Computed values

When tetragonal TaAl$_{3}$ (tantalum trialuminide) [I4/mmm] (D022 structure, under a constant hydrostatic pressure of 4 GPa, in tension along [001], other stresses relaxed, stress and strain counted from the hydrostatic state) is calculated with RPBE (remark: past the first instability in r2SCAN), the true tensile stress (at 17.5% tensile strain) is 30.0 GPa, the true tensile stress (at 20% tensile strain) is 31.4 GPa, the true tensile stress (at 22.5% tensile strain) is 32.2 GPa, the true tensile stress (at 25% tensile strain) is 32.5 GPa, the true tensile stress (at 27.5% tensile strain) is 32.4 GPa and the true tensile stress (at 30% tensile strain) is 32.0 GPa.

When an ordered alloy with C substituting for 1 of 8 N atoms in TiN (titanium nitride) [Fm$\bar{3}$m] (neutral Ti8N7C cell of symmetry Fm-3m, in tension along [100], other stresses relaxed) is calculated with PBEsol, the true tensile stress (at 15% tensile strain) is 33.2 GPa, the true tensile stress (at 17.5% tensile strain) is 32.5 GPa and the true tensile stress (at 20% tensile strain) is 31.3 GPa.

We ran RPBE on an ordered alloy with Sc substituting for 1 of 16 Cu atoms in Cu (copper) [Fm$\bar{3}$m] (neutral Cu15Sc cell of symmetry Im-3m, in tension along [110], other stresses relaxed) and found that its true tensile stress (at 1% tensile strain) is 0.92 GPa, its true tensile stress (at 2.5% tensile strain) is 2.11 GPa, its true tensile stress (at 5% tensile strain) is 3.22 GPa, its true tensile stress (at 6.2% tensile strain) is 3.36 GPa, its true tensile stress (at 7.5% tensile strain) is 3.30 GPa and its true tensile stress (at 10% tensile strain) is 2.54 GPa.

We ran r2SCAN on cubic NaCl (sodium chloride) [Fm$\bar{3}$m] (in tension along [110], other stresses relaxed) (remark: past the first instability in r2SCAN) and found that its true tensile stress (at 28.7% tensile strain) is 5.73 GPa, its true tensile stress (at 30% tensile strain) is 5.75 GPa, its true tensile stress (at 32.5% tensile strain) is 5.74 GPa, its true tensile stress (at 35% tensile strain) is 5.70 GPa and its true tensile stress (at 37.5% tensile strain) is 5.59 GPa.